r2SCAN meta-GGA run on hydrogen segregated at the Cu(111)∥Mo(110) coincidence interface, solute coverage 1 atom per 1.11 nm², 10:8 coincidence cell, 5.3° rotation, Mo strained 0.3% and -1.7% (remark: not checked against measurements; an idealized interface, with no sites tried inside the Mo; the conductor would break within itself first) finished: free-surface segregation energy from an interstitial site in bulk Cu (negative if bound) (solute on the Cu fracture surface) = -0.76 eV
r2SCAN meta-GGA run on nitrogen segregated at the Cu(111)∥Ti(0001) coincidence interface, solute coverage 1 atom per 0.66 nm², 4:3 coincidence cell, 30° rotation, Ti strained -0.6% and -0.6% (remark: not checked against measurements; an idealized interface, with no sites tried inside the Ti; a lower, rearranged form isn't counted; the conductor would break within itself first) finished: free-surface segregation energy from an interstitial site in bulk Cu (negative if bound) (solute on the Cu fracture surface) = -0.66 eV